We ran ωB97M-V//ωB97X-D3(BJ) on the gas-phase dissociative ionization e⁻ + Ru(NH2)(hfac)(CO)2 → Ru(NH2)(CO)2⁺ + hfac + 2 e⁻ (hfac: hexafluoroacetylacetonato) (remark: not checked against measurements; a ground state's spin is unsure) and found that its minimum energy thermochemically required for the reaction at 0 K is 11.43 eV.
We ran PBEsol ΔSCF on r2SCAN+rVV10 geometries on an O atom (bonded to C, and to 2 Ir of the surface) of intact adsorbed HCHO on Ir(111), with a quarter layer of O in fcc hollows (2×2) (coverage 0.98 per nm²) (remark: at best metastable, as a reacted form is lower) and found that its BE(O 1s) relative to the Fermi edge with single-line experimental calibration is 530.77 eV.